Calculated properties

harmonic transition-state theory on RPBE//rev-vdW-DF2 gives the elementary step *HN(CH3)2 → *N(CH3)2 + *H over Sc/Si-terminated ScSi(010) (lattice parameters ordered c < a < b) a log10 of the rate constant of the forward reaction in s⁻¹ at 200 °C of 3.1, a log10 of the rate constant of the forward reaction in s⁻¹ at 300 °C of 4.8, a log10 of the rate constant of the forward reaction in s⁻¹ at 400 °C of 5.9, a base-10 logarithm of the per-site reverse rate constant in s⁻¹ at 300 °C and unit coverages of 0.6 and a log10 of the reactive sticking coefficient at 300 °C of -7.6.

harmonic transition-state theory on RPBE//rev-vdW-DF2 gives the reaction CoCp(CO)2* → Co(cyclo[CCHCHCHCH])(CO)2* + H* on Co/Si-terminated CoSi(100) precovered with 14.1 Si per nm² (A = 1.56 nm²) (remark: the surface itself rearranges; the barrier may be too high, as the path starts above the reactants' lowest state; may be too fast, as any rise to the separated fragments isn't counted; the reactant is unbound in this method, so this means little) a log10 of the rate constant of the forward reaction in s⁻¹ at 200 °C of 5.4, a log10 of the rate constant of the forward reaction in s⁻¹ at 300 °C of 7.0 and a log10 of the rate constant of the forward reaction in s⁻¹ at 400 °C of 8.1.

harmonic transition-state theory on optB88-vdW//rev-vdW-DF2 gives the reaction Rh(acac)(cod)* + O* → Rh(CH3C(O)CHC(CH2)O)(cod)* + OH* on Rh(211) precovered with 7.9 O per nm² (1.78 nm² cell, acac: acetylacetonate, cod: 1,5-cyclooctadiene) (remark: the same calculation in rev-vdW-DF2 missed its lab check on clean surfaces' barriers; the surface itself rearranges; the layer rearranges into a higher form than its reference, and a lower one may exist; the barrier may be too high, as the path starts above the reactants' lowest state; may be too fast, as any rise to the separated fragments isn't counted) a common logarithm of the rate constant of the forward reaction in s⁻¹ per site, at 200 °C and unit coverages of -7.3, a common logarithm of the rate constant of the forward reaction in s⁻¹ per site, at 300 °C and unit coverages of -3.8 and a common logarithm of the rate constant of the forward reaction in s⁻¹ per site, at 400 °C and unit coverages of -1.4.

harmonic transition-state theory on optB88-vdW//rev-vdW-DF2 gives the reaction ZrCpCl* → Zr(Cp)* + Cl* on Si-terminated ZrSi2(021) (axes c < a < b) (remark: the same calculation in rev-vdW-DF2 missed its lab check on barriers) a log10 of the rate constant of the forward reaction in s⁻¹ at 200 °C of 5.7, a log10 of the rate constant of the forward reaction in s⁻¹ at 300 °C of 7.0, a log10 of the rate constant of the forward reaction in s⁻¹ at 400 °C of 7.9 and a base-10 logarithm of the per-site reverse rate constant in s⁻¹ at 300 °C and unit coverages of 5.7.

harmonic transition-state theory on rev-vdW-DF2 gives the reaction Ir(MeCp)(cod)* + O* → Ir(cod)* + cyclo[C(CH3)CH(O)CHCHCH]* on Ir(100) (cod: 1,5-cyclooctadiene) (remark: this method missed its lab check on barriers; the path may rise further; only an estimate, as no saddle converged) a common logarithm of the rate constant of the forward reaction in s⁻¹ per site, at 200 °C and unit coverages of 13.0, a common logarithm of the rate constant of the forward reaction in s⁻¹ per site, at 300 °C and unit coverages of 13.0, a common logarithm of the rate constant of the forward reaction in s⁻¹ per site, at 400 °C and unit coverages of 12.9 and a base-10 logarithm of the per-site reverse rate constant in s⁻¹ at 300 °C and unit coverages of -14.5.

harmonic transition-state theory on r2SCAN+rVV10//rev-vdW-DF2 gives the reaction Al(CH3)* + H* → Al* + CH4* on Al-terminated D023-ZrAl3(110) (remark: the same calculation in rev-vdW-DF2 missed its lab check on barriers) a common logarithm of the rate constant of the forward reaction in s⁻¹ per site, at 200 °C and unit coverages of -8.6, a common logarithm of the rate constant of the forward reaction in s⁻¹ per site, at 300 °C and unit coverages of -4.8, a common logarithm of the rate constant of the forward reaction in s⁻¹ per site, at 400 °C and unit coverages of -2.2 and a base-10 logarithm of the per-site reverse rate constant in s⁻¹ at 300 °C and unit coverages of -4.9.

harmonic transition-state theory on RPBE//rev-vdW-DF2 predicts that the reaction Co(tmeda)* → Co* + tmeda* on Co/Si-terminated CoSi2(110) (tmeda: tetramethylethylenediamine) (remark: the saddle is mainly another motion than the bond's breaking) has a log10 of the rate constant of the forward reaction in s⁻¹ at 200 °C of 7.5, a log10 of the rate constant of the forward reaction in s⁻¹ at 300 °C of 8.4, a log10 of the rate constant of the forward reaction in s⁻¹ at 400 °C of 9.1 and a base-10 logarithm of the per-site reverse rate constant in s⁻¹ at 300 °C and unit coverages of 2.6.

harmonic transition-state theory on optB88-vdW//rev-vdW-DF2 gives the reaction Co(EtCp)2* + H* → Co(EtCp)* + EtCpH* on Co(0001) (EtCpH: 1-ethylcyclopentadiene) (remark: the same calculation in rev-vdW-DF2 missed its lab check on barriers; the path may rise further; an H atom lies under the surface at this top, so a lower path may exist; only an estimate, as no saddle converged) a common logarithm of the rate constant of the forward reaction in s⁻¹ per site, at 200 °C and unit coverages of -1.4, a common logarithm of the rate constant of the forward reaction in s⁻¹ per site, at 300 °C and unit coverages of 1.0, a common logarithm of the rate constant of the forward reaction in s⁻¹ per site, at 400 °C and unit coverages of 2.7 and a base-10 logarithm of the per-site reverse rate constant in s⁻¹ at 300 °C and unit coverages of -5.2.

harmonic transition-state theory on RPBE//rev-vdW-DF2 gives the reaction Pt(cyclo[CCHCHCHCH])(CH3)3* → Pt(CH3)3* + cyclo[CCHCHCHCH]* on Pt(111) (remark: an adsorbate's ring lies on the surface, and has nearly left its metal; a pose with a barely broken bond is lower; the saddle has no imaginary mode on a rigid slab) a log10 of the rate constant of the forward reaction in s⁻¹ at 200 °C of 12.4, a log10 of the rate constant of the forward reaction in s⁻¹ at 300 °C of 12.5 and a log10 of the rate constant of the forward reaction in s⁻¹ at 400 °C of 12.7.

harmonic transition-state theory on optB88-vdW//rev-vdW-DF2 gives adsorbed SiFN(CH3)2 splitting into adsorbed N(CH3)2 and SiF on tetragonal MoSi2(110) with Mo/Si termination (remark: the same calculation in rev-vdW-DF2 missed its lab check on barriers) a log10 of the rate constant of the forward reaction in s⁻¹ at 200 °C of 4.6, a log10 of the rate constant of the forward reaction in s⁻¹ at 300 °C of 6.2, a log10 of the rate constant of the forward reaction in s⁻¹ at 400 °C of 7.3 and a base-10 logarithm of the per-site reverse rate constant in s⁻¹ at 300 °C and unit coverages of 7.8.

harmonic transition-state theory on r2SCAN+rVV10//rev-vdW-DF2 predicts that the reaction Al(CH3)3* → Al(CH3)2* + CH3* on Al/Rh-terminated RhAl(110) precovered with 7.9 CH3 per nm² (A = 1.01 nm²) (remark: the same calculation in rev-vdW-DF2 missed its lab check on clean surfaces' barriers; an adsorbed state may be short-lived; the barrier may be too high, as the path starts above the reactants' lowest state) has a log10 of the rate constant of the forward reaction in s⁻¹ at 200 °C of -2.3, a log10 of the rate constant of the forward reaction in s⁻¹ at 300 °C of -0.2 and a log10 of the rate constant of the forward reaction in s⁻¹ at 400 °C of 1.2.

harmonic transition-state theory on r2SCAN+rVV10//rev-vdW-DF2 gives the reaction Ni(CO)* → Ni* + CO* on Al-terminated Ni2Al3(10-11) (remark: the same calculation in rev-vdW-DF2 missed its lab check on barriers) a log10 of the rate constant of the forward reaction in s⁻¹ at 200 °C of 1.2, a log10 of the rate constant of the forward reaction in s⁻¹ at 300 °C of 3.2, a log10 of the rate constant of the forward reaction in s⁻¹ at 400 °C of 4.7 and a base-10 logarithm of the per-site reverse rate constant in s⁻¹ at 300 °C and unit coverages of 8.6.

harmonic transition-state theory on optB88-vdW//rev-vdW-DF2 predicts that the reaction AlH3(N(CH3)3)* → AlH3* + N(CH3)3* on Ru(0001) precovered with 13.8 Al per nm² (A = 1.02 nm²) (remark: the same calculation in rev-vdW-DF2 missed its lab check on clean surfaces' barriers; an adsorbed state may be short-lived; the surface itself rearranges; no saddle, as the path falls straight to the products; may be too fast, as any rise to the separated fragments isn't counted) has a log10 of the rate constant of the forward reaction in s⁻¹ at 200 °C of 9.7, a log10 of the rate constant of the forward reaction in s⁻¹ at 300 °C of 10.2 and a log10 of the rate constant of the forward reaction in s⁻¹ at 400 °C of 10.5.

harmonic transition-state theory on rev-vdW-DF2 predicts that the dissociation of adsorbed SiH3N(CH3)2 into adsorbed SiH2N(CH3)2 and H on the Si-terminated (111) surface of C54-phase TiSi2 with 8.8 preadsorbed Si atoms per nm² (A = 1.36 nm²) (remark: this method missed its lab check on clean surfaces' barriers) has a log10 of the rate constant of the forward reaction in s⁻¹ at 200 °C of 5.5, a log10 of the rate constant of the forward reaction in s⁻¹ at 300 °C of 6.6, a log10 of the rate constant of the forward reaction in s⁻¹ at 400 °C of 7.4, a base-10 logarithm of the per-site reverse rate constant in s⁻¹ at 300 °C and unit coverages of 3.3 and a log10 of the reactive sticking coefficient at 300 °C of -4.1.

harmonic transition-state theory on RPBE//rev-vdW-DF2 gives Ni(CH2CHCH2)2_ads → Ni(CH2CHCH2)_ads + CH2CHCH2_ads on the Al/Ni-terminated (110) face of NiAl (areal density of preadsorbed Ni = 22.4 nm⁻²) (A = 0.94 nm²) (remark: the surface itself rearranges; the layer rearranges into a higher form than its reference, and a lower one may exist; an adsorbed state may be short-lived; the barrier may be too high, as the path starts above the reactants' lowest state; the saddle has no imaginary mode on a rigid slab; the saddle is mainly another motion than the bond's breaking; may be too fast, as any rise to the separated fragments isn't counted) a log10 of the rate constant of the forward reaction in s⁻¹ at 200 °C of 6.6, a log10 of the rate constant of the forward reaction in s⁻¹ at 300 °C of 7.6 and a log10 of the rate constant of the forward reaction in s⁻¹ at 400 °C of 8.3.

harmonic transition-state theory on optB88-vdW//rev-vdW-DF2 gives dissociation of adsorbed CHCC into adsorbed CH and C2 on Al/Cu-terminated η2-CuAl(001) (axis setting b < c < a) (remark: the same calculation in rev-vdW-DF2 missed its lab check on barriers; the surface itself rearranges; a much lower path may exist) a log10 of the rate constant of the forward reaction in s⁻¹ at 200 °C of -6.8, a log10 of the rate constant of the forward reaction in s⁻¹ at 300 °C of -3.3, a log10 of the rate constant of the forward reaction in s⁻¹ at 400 °C of -0.9 and a base-10 logarithm of the per-site reverse rate constant in s⁻¹ at 300 °C and unit coverages of 0.5.